Task: estimate the PBEsol on r2SCAN+rVV10 geometries result for a substrate-free Hf0.5Zr0.5O2 film with a thickness of 8 cation layers, cut parallel to the (011) plane of the polar Pca21 crystal (polar axis c, Hf and Zr in alternate planes, with 3 × (O replaced by NH) on each face per 37 Å² cell) (remark: not checked against measurements; includes the effect of the field from its faces' net charge; it may have no barrier to the lower form; only metastable).
Answer: slab excess energy over the bulk crystal and isolated NH3 and H2O at 0 K, divided by the combined area of both faces 2.826 J m-2 and formation energy relative to bulk monoclinic P21/c and gas-phase NH3 and H2O at 0 K 881.5 meV per cation

Q: What does one-shot HSE06 on r2SCAN+rVV10 orbitals and geometries give for a substrate-free HfO2 film with a thickness of 5 cation layers, cut parallel to the (111) plane of the polar Pca21 crystal (polar axis c, bare) (remark: not checked against measurements; includes the effect of the field from its faces' net charge)?
A: The slab energy in excess of the bulk crystal divided by the total area of both surfaces is 1.357 J m-2 and the E_rel (reference: bulk monoclinic P21/c) is 452.2 meV per cation.

Q: What does PBEsol on r2SCAN+rVV10 geometries give for a slab model of the tetragonal ZrO2 (100) surface (P42/nmc, free-standing, 8 cation layers) (indexed on a 3.6 × 3.6 × 5.2 Å cell, at -3% biaxial strain, bare) (remark: not checked against measurements; the film left that phase as it relaxed, and what it became depends on the search)?
A: The slab excess energy over the equally strained bulk, divided by the combined area of both faces is 1.240 J m-2, the ΔE vs. unstrained bulk m-phase (P21/c) is 463.4 meV per cation and the abs. face-to-face vacuum-level offset is 0.00 eV.